First-principles data

r²SCAN+SOC predicts that the CuTiGeSi(101) surface [P4/nmm] (10.0 Å thick film) (remark: doubtful: it includes the strain energy of another functional's geometry) has a surface energy of 1.89 J m⁻².

HSE12s gives the Ag2SiTe3(010) surface [Cmc2_1] (3.8 Å thick film) a computed smallest direct gap of 2.223 eV.

r²SCAN+D3(BJ) gives GaWSrO5 [C2/c] a density of states within about 0.4 eV of the Fermi energy of 0.321 states/eV per atom.

PBEsol predicts that CuIr [Pmmn] has a density of states within about 0.4 eV of the Fermi energy of 0.861 states/eV per atom.

r2SCAN predicts that the CuPdCa3(010) surface [P2_1/m] (8.3 Å thick film) has a density of states within about 0.2 eV of the Fermi energy of 0.547 states/eV per atom.

vdW-DF-C09 predicts that the (101) surface of CaTaIr [P4/nmm] (3.7 Å film) has a density of states within about 0.2 eV of the Fermi energy of 1.375 states/eV per atom.

HISS gives the (110) surface of Rh2ZnB [Cmcm] (8.4 Å film) a density of states within about 0.2 eV of the Fermi energy of 0.244 states/eV per atom.

HSE06 gives the Zn2CuPdBa4(11-20) surface [P-6m2] (6.7 Å thick film) a workfunction of 2.52 eV.

HSE06 predicts that neutral Hf on the K site (HfK) in HfK2PoO6 [Fm-3m] (30-atom host supercell) has a computed largest spacing between adjacent energy levels near the Fermi level of 1.642 eV and a computed energy of the lowest unoccupied state relative to the highest occupied state of 0.000 eV.

HSE06+D3(BJ) gives the neutral S self-interstitial (S_i) in NbZrHf2S8 [Pm] (relative to the pure elements, supercell of 24 atoms) (remark: doubtful: it includes the strain energy of another functional's geometry) a formation energy E_f of 0.28 eV.

PBEsol predicts that Zr substituting for Nb in TiNbCo4Al2 [P-4m2] (1 in 4) has a substitution energy of -0.36 eV.

r2SCAN gives the (100) surface of Fe2MnGeN [I4/mcm] (7.7 Å film) (remark: not the ground state) a total magnetic moment per atom of 1.71 μB per atom.

PBEsol gives a neutral Al vacancy (next to 12 Al) in TiAl6 [C2/m] (56-atom cell) a density of states within about 0.4 eV of the Fermi energy of 0.641 states/eV per atom.

HSE12s gives the RhKF6(11-20) surface [R-3] (11.2 Å thick film) (remark: doubtful: it includes the strain energy of another functional's geometry) a surface energy of 0.04 J m⁻².

PBEsol predicts that CsRbCd2SbAs [Imm2] has a density of states within about 0.4 eV of the Fermi energy of 0.103 states/eV per atom, a Hill shear modulus of 11.79 GPa, a modulus of elasticity (Hill average) of 29.54 GPa, a highest Gamma-point phonon wavenumber of the calculated cell of 160.2 1/cm, a mixing energy relative to CsRbCd2Sb2 and CsRbCd2As2 in the P4mm structure of 9.662 meV per atom and a ν (Hill average) of 0.253.

HSE06 gives a neutral vacant Cr site (Va_Cr) in CrV6Ge [Pm-3] (relative to the pure elements, supercell of 32 atoms) (remark: doubtful: it includes the strain energy of another functional's geometry) a formation energy E_f of 1.90 eV.